Calculated properties

Q: What does r²SCAN give for LiTi$_2$O$_4$ (lithium titanium oxide) (#12)?
A: The net moment is 0.0 μB/atom.

Task: estimate the r²SCAN result for the Sr-La-Cd compound SrLaCd (#139).
Answer: net moment 0.0 μB/atom

Task: estimate the rev-vdW-DF2 result for Nb$_5$Te$_2$ (niobium telluride) (#139).
Answer: net moment 0.0 μB/atom

Q: What does r²SCAN+rVV10 give for NaTaN$_2$ (sodium tantalum nitride) (#166)?
A: The net moment is 0.0 μB/atom.

Q: What does r²SCAN give for magnesium hydroxyfluoride (#62)?
A: The net moment is 0.0 μB/atom.

Q: What does r²SCAN+rVV10 give for SrZnBiH (P4/nmm)?
A: The net moment is 0.0 μB/atom.

Task: estimate the r²SCAN result for manganese gallium nitride (#221).
Answer: net moment 0.7 μB/atom

Task: estimate the HSE06 result for Zn2ScSbO6 (R3).
Answer: net moment 0.0 μB/atom

Task: estimate the r²SCANh result for sodium orthoantimonate (#13).
Answer: net moment 0.0 μB/atom

Task: estimate the HSE06 result for wurtzite aluminum nitride.
Answer: net moment 0.0 μB/atom

Task: estimate the r²SCAN result for chalcopyrite magnesium silicon arsenide.
Answer: net moment 0.0 μB/atom

Task: estimate the HSE06+D3 result for Ag2BeSiTe4 (No. 82).
Answer: net moment 0.0 μB/atom

Q: What does r²SCAN+U give for SrCuF$_4$ (strontium copper fluoride) (#140)?
A: The net moment is 0.0 μB/atom.

Q: What does r²SCAN give for KPt$_2$Ge$_2$ (potassium platinum germanide) (#139)?
A: The net moment is 0.0 μB/atom.

Task: estimate the r²SCAN result for the Sr-Pd-Sn compound SrPd$_2$Sn$_2$ (#11).
Answer: net moment 0.0 μB/atom

Q: What does r²SCAN+rVV10 give for the Mg-Ag-Sn compound MgAg$_6$Sn (#187)?
A: The net moment is 0.0 μB/atom.

Task: estimate the r²SCAN result for ScHf$_3$N$_4$ (scandium hafnium nitride) (#65).
Answer: net moment 0.0 μB/atom

Task: estimate the r²SCAN result for Y$_4$N$_2$S$_3$ (#12).
Answer: net moment 0.0 μB/atom

Q: What does r²SCAN give for the Li-Mg compound Li$_4$Mg (#166)?
A: The net moment is 0.0 μB/atom.

Task: estimate the r²SCAN+U result for Cu2NiGeO5 (C2/m) (remark: the magnetic order is undecided).
Answer: net moment 0.2 μB/atom

Q: What does r²SCAN give for SrAgGe (strontium silver germanide) (#187)?
A: The net moment is 0.0 μB/atom.

Task: estimate the r²SCAN+rVV10 result for Pb$_9$TiO$_{11}$ (lead titanium oxide) (#75).
Answer: net moment 0.0 μB/atom

Q: What does HSEsol give for MgHgSe2 (Pmn21)?
A: The net moment is 0.0 μB/atom.

Task: estimate the HSEsol result for Nd$_3$Cu$_3$Sb$_4$ (neodymium copper antimonide) (#220) (remark: 4f moments left out).
Answer: net moment 0.0 μB/atom